r2SCAN gives CrLa₂O₆ in I4̄2m a density of 4.98 g/cm³, an energy above competing phases of 65 meV/atom and a cohesive energy of 6.13 eV/atom. an optimally tuned hybrid (PBE-based) gives KAgPdBr6 in R3 a tuned share of exact exchange at short range of 35.4 % and a spread of the Wannier function that it's tuned on of 1.66 Å². r2SCAN gives W₃Al₂O₁₂ in R3 a volume of 16.9 Å³ per atom. r2SCAN predicts that CaAuF7 in Imma has a calculated least direct gap of 1.90 eV. r2SCAN gives AlWLi₂ in P4/nmm a density of 5.39 g/cm³, an energy above competing phases of 99 meV/atom, a cohesive energy of 3.70 eV/atom and a states at Fermi level of 0.48 per eV per atom. HSE06 gives HgWO4 in I41/amd a calculated least direct gap of 4.25 eV. r2SCAN predicts that Al₂TlClF₆ in P4bm has a formation energy of -3.27 eV per atom. r2SCAN+rVV10 predicts that Ga₂Si₄O₁₁ in P1 has a volume of 13.1 Å³ per atom.